Calculated properties

Crystal, Space group, Functional, Lanthanum electric field gradient (Vzz) [×10²¹ V/m²], La quadrupolar asymmetry parameter ηQ, Magnitude of the La quadrupole coupling constant [MHz], Highest La NQR frequency [MHz]
Ga₇La₂Mg₁₂, "P-3, trigonal", DFT-r2SCAN, -6.26, 0.00, 31.2, 6.68